Within LAK + Landauer transport, Ni at the Σ9 (111)/(-1-15)[1-10] asymmetric tilt grain boundary in fcc Cu (substituted for Cu, areal solute concentration 1.0 atoms/nm²) (remark: the same calculation in r2SCAN missed its lab check on pure metals' clean boundaries; a lower structure may exist; the solute hardly binds there; the solute's site lies off the boundary plane; may not be converged) is found to have a solute-induced increase in specific grain boundary resistance of 0.007 fΩ m², a RA of 0.153 fΩ m², a mean probability of electron backscattering into the (111) grain for incidence from that grain of 14.2 %, a mean probability of electron backscattering into the (-1-15) grain for incidence from that grain of 15.0 % and a ballistic Landauer conductance per unit area of 0.9571 ×10¹⁵ S/m².
the reaction ScCp2Cl* → ScCp2* + Cl* on Al/Sc-terminated Al3Sc(111) precovered with 10.3 H per nm² (slab area 2.03 × 10⁻¹⁴ cm² per cell) was studied in harmonic transition-state theory on optB88-vdW//rev-vdW-DF2 (remark: the same calculation in rev-vdW-DF2 missed its lab check on clean surfaces' barriers; any barrier to entering the layer is left out; may be too fast, as any rise to the separated fragments isn't counted), where its log10 of the reactive sticking coefficient at 300 °C, neglecting site blocking by the layer equals 0.0.